ScZr7 (Immm) by DFT (PBEsol) → atomic volume 22.5 Å3/atom
CaHSBr (P63mc), (11-20) surface, 10.8 Å film by DFT-LDA (remark: doubtful: it includes the strain energy of another functional's geometry) → surface formation energy 0.38 J/m^2
CaLa2P (R-3m), (11-20) surface, 8.0 Å thin film by vdW-DF-C09 (remark: doubtful: it includes the strain energy of another functional's geometry) → surface formation energy 1.02 J/m^2
Sn3Ge4C (P3m1), (11-20) surface, 8.1 Å thin film by WC → work function 4.46 eV